{"compound": "pristine rutile SnO2(110) after adsorption of 7.0 HCl/nm²", "system": "removal of one surface atom as SnCl4(g), 1.29 nm² slab cell", "method": "rev-vdW-DF2//r2SCAN+rVV10", "remark": "not checked against measurements; a rebuilt layer, which a real surface needn't reach; an upper bound; sensitive to the slab's thickness", "removal energy (at the easiest site found, with any ligands taken from the surface) [eV]": 3.12}
{"compound": "methylated amorphous SiO2 (a model of SiOCH), with 2.8 Si-CH3 and 1.4 OH per nm²", "system": "reaction O-H* + Mo(NMe2)4 → O-Mo(NMe2)3* + HNMe2 (Mo(NMe2)4 = tetrakis(dimethylamido)molybdenum), 1.45 nm² cell, gas at 10 Pa", "method": "transition-state theory on ωB97M-V//r2SCAN+rVV10", "remark": "r2SCAN+rVV10 missed its lab check on sticking probabilities; its electronic state is in doubt; one patch of a glass that a learned potential made; the slab may have a lower form", "log10 of the net rate per site in s⁻¹, ignoring competing reactions (150 °C)": 4.2, "log10 of the net rate per site in s⁻¹, ignoring competing reactions (250 °C)": 4.1, "log10 of the net rate per site in s⁻¹, ignoring competing reactions (350 °C)": 3.7, "log10 of the net rate per site in s⁻¹, ignoring competing reactions (450 °C)": 3.0}
{"compound": "a-Ta2O5 with an OH site density of 4.7 sites/nm²", "system": "reaction O-H* + HfCpCl3 → O-Hf(C5H5)Cl2* + HCl (HfCpCl3 = trichloro(cyclopentadienyl)hafnium), surface cell area 1.27 nm², p = 10 Pa", "method": "transition-state theory on HSE06-D3(BJ)//r2SCAN+rVV10", "remark": "r2SCAN+rVV10 missed its lab check on sticking probabilities; includes a surface proton's move; one patch of a glass that a learned potential made; other bonds change too; the slab has a lower form; with estimated vibrations", "log10 of the net rate per site in s⁻¹, ignoring competing reactions (150 °C)": 3.0, "log10 of the net rate per site in s⁻¹, ignoring competing reactions (250 °C)": 4.0, "log10 of the net rate per site in s⁻¹, ignoring competing reactions (350 °C)": 4.0, "log10 of the net rate per site in s⁻¹, ignoring competing reactions (450 °C)": 4.0}
{"compound": "a-Si3N4 surface bearing 4.3 NH2 groups and 4.3 NH groups per nm²", "system": "reaction N-H* + MoCl5 → N-MoCl4* + HCl at a full inhibitor layer of pivalic acid (bound by tBuCOOH + NH2* → C5H9O2* + NH3; 3.4 per nm²), surface cell area 1.16 nm², p = 10 Pa", "method": "transition-state theory on rev-vdW-DF2//r2SCAN+rVV10", "remark": "not checked against measurements; from a constrained structure, not a true saddle; its edge-sharing tetrahedra may be unusually reactive; one patch of a glass that a learned potential made; the slab has a lower form; with estimated vibrations", "log10 of the rate constant of the reaction from the adsorbed state in s⁻¹ (400 °C)": -32.0}
{"compound": "molecular O2 trapped interstitially in an amorphous In/Ga/Zn oxide, In:Ga:Zn = 10:1:1", "system": "vs. gas-phase O2, Fermi level set to the CB edge, site by a void, relaxed structure for q = 0: triplet O2, zero metal coordination on each O", "method": "HSE06 (relaxed in HSE06)", "remark": "a learned potential made the glass; not checked against measurements, and a related check on crystals missed; without dispersion; one site in one model", "formation energy (charge 0) [eV]": 0.99, "formation energy (charge -1) [eV]": 0.63}
{"compound": "m-phase HfO2(001) on an amorphous SiO2 layer", "system": "O atom (bonded to 3 Hf at 2.02 to 2.09 Å; 2.9 Å from the defect's centre; 3.2 Å into the monoclinic HfO2 from the interface) at an O vacancy with added 2 H (charge -2; 1.2 Å into the monoclinic HfO2 from the interface) in a stack", "method": "HSE06 ΔSCF", "remark": "atoms' shifts narrowly missed their lab check; one small model of the interface", "core-level O 1s binding-energy shift (relative to the mean line inside the monoclinic HfO2 without the defect) [eV]": -0.51}
{"compound": "an O vacancy near the interface of HfO2/SiO2 on Si(001)", "system": "4.5 Å into the amorphous HfO2 from interface 2, the first interface of SiO2 with HfO2, at a site bonded to 3 Hf", "method": "HSE06", "remark": "one site in one model; a nearby site is lower; a lower state of another sort isn't counted; not converged with the cell's size; a lower structure may be missing; this method missed its lab check", "effective correlation energy U (charge +1) [eV]": -0.60}
{"compound": "amorphous InGaZnO_x (In/Ga/Zn molar ratio 2/1/3)", "system": "36 Zn atoms, defect-free quenched configuration #2", "method": "r²SCAN", "remark": "such values missed their lab check; a learned potential made the glass", "mean size of the quadrupole coupling C_Q of ⁶⁷Zn (over all) [MHz]": 19.4, "mean size of the quadrupole coupling C_Q of ⁶⁷Zn (over the 26 bonded to 4 O) [MHz]": 19.6, "mean size of the quadrupole coupling C_Q of ⁶⁷Zn (over the 9 bonded to 5 O) [MHz]": 19.0}
{"compound": "4-atom tantalum nucleus on clean WC(0001) (W-terminated)", "system": "no reaction with the surface", "method": "r2SCAN+rVV10", "remark": "this method missed its lab check", "energy of the heaped or upright form less the flat-lying form [eV]": 1.20}
{"compound": "gaseous YI2⁻", "system": "anion of: yttrium diiodide", "method": "ωB97M-V//ωB97X-D3(BJ)", "ground-state spin multiplicity": 1}
{"compound": "model 2 of the amorphous SiO2/amorphous InGaZnO4 heterostructure", "system": "added F atom (bonded to 1 Ga at 1.86 Å and 1 Zn at 2.06 Å with an angle of 126°; 3.9 Å into the amorphous InGaZnO4 from the interface) at an O vacancy with added 2 F (charge 0; 2.9 Å into the amorphous InGaZnO4 from the interface) in a stack", "method": "HSE06 ΔSCF", "remark": "atoms' shifts narrowly missed their lab check; one small model of the interface; includes a wider rearrangement of the stack", "core-level F 1s binding energy (from the valence band maximum of amorphous InGaZnO4, calibrated to one measured line) [eV]": 682.60}
{"compound": "monoclinic HfO2", "space_group": "No. 14", "system": "Nb(Hf)-V(O), O sublattice position coordinated by 3 Hf atoms, mean separation 2.08 Å, total spin magnetization 1 μB (charge state -2), 2 μB (charge state -3), metastable state of the -2 defect", "method": "DD-r2SCAN + one-dimensional multiphonon theory with HSE06 coupling", "remark": "a lower electronic state was found; the spin is unsure; such values missed their lab check badly, and real capture can be far faster", "direct multiphonon capture cross-section at 300 K (electron capture at charge -2) [cm²]": 1.6e-18}
{"compound": "solid In2(C7H10F6NO2)2(Me)4 (C7H10F6NO2 has SMILES COCCNCC([O-])(C(F)(F)F)C(F)(F)F)", "system": "molecular crystal, space group P21/c, 2 formula units per primitive cell", "method": "rev-vdW-DF2", "mean In-O bond length [Å]": 2.346, "mean In-C bond length [Å]": 2.160, "mean In-N bond length [Å]": 2.497, "shortest intermolecular C-H contact [Å]": 2.63, "shortest intermolecular O-H contact [Å]": 2.50, "shortest intermolecular H-H contact [Å]": 2.24}
{"compound": "W(110)/a-Al2O3/W(110)", "system": "Al atom (bonded to 6 O at 1.82 to 2.19 Å; 3.3 Å into the amorphous Al2O3 from the electrode's outer plane) in a stack", "method": "r2SCAN ΔSCF", "remark": "atoms' shifts narrowly missed their lab check; one small model of the interface; the stack has a lower, rebuilt form; the oxide's binding energies are probably too high", "core-level Al 2p binding energy (from the Fermi level, calibrated to one measured line) [eV]": 75.42}
{"compound": "bare (110)-oriented molybdenum surface", "system": "N atom (in H3N2; bonded to H and N, and to 2 Mo of the surface) of the adsorbed product of the step N2H4 → NHNH2* + H* (N2H4 dissociates at a bond to H), surface coverage 0.89 nm⁻²", "method": "r2SCAN ΔSCF on r2SCAN+rVV10 geometries", "remark": "not checked against measurements; the product may have lower forms", "core-level N 1s binding-energy shift (relative to N bonded to 2 H and N in gaseous N2H4, after adding the adsorbate-free surface's work function) [eV]": -2.08, "initial-state part of the N 1s shift (relative to N bonded to 2 H and N in gaseous N2H4, after adding the adsorbate-free surface's work function) [eV]": 1.97, "final-state (screening) part of the N 1s shift (relative to N bonded to 2 H and N in gaseous N2H4, after adding the adsorbate-free surface's work function) [eV]": -4.05}
{"compound": "H3PO4-aided reaction of Si(NH2)3-NHSiF3 (SiN cluster model) with liquid water to break the Si-N bond", "system": "3 additional explicit water molecules, 1 M etchant, associative mechanism", "method": "LC-ωPBE-D3(BJ)/SMD//B3LYP-D4", "remark": "this method missed its lab check; the change with temperature is unreliable; probably overstates the barrier, as another protonated group would leave first; ωB97M-V's Si-N barriers are far below those from measured etch rates", "log10 of the Eyring rate per bond in s⁻¹ (80 °C, 1 mol/L of etchant)": -5.9, "log10 of the Eyring rate per bond in s⁻¹ (160 °C, 1 mol/L of etchant)": -2.2}